{"compound": "Sr3ZrTiRuO9", "space_group": "P3m1", "method": "revPBE", "average DOS within approximately ±0.4 eV of the Fermi level [states/eV per atom]": 0.197, "spin polarization near E_F [%]": -64.13, "maximum atom-resolved spin moment [μ_B]": 1.329}
{"compound": "Mn2CoNiP2", "space_group": "P2_1/m", "method": "r2SCAN", "average DOS within approximately ±0.4 eV of the Fermi level [states/eV per atom]": 0.458, "spin polarization near E_F [%]": -25.90, "maximum atom-resolved spin moment [μ_B]": 2.906}
{"compound": "Nb2CN", "space_group": "P3m1", "system": "Ta-for-Nb substitution (site 1 of 6), 16.7% Ta", "method": "PBE", "average DOS within approximately ±0.4 eV of the Fermi level [states/eV per atom]": 0.398}
{"compound": "VNbC2", "space_group": "R-3m", "method": "PBE", "average DOS within approximately ±0.4 eV of the Fermi level [states/eV per atom]": 0.460}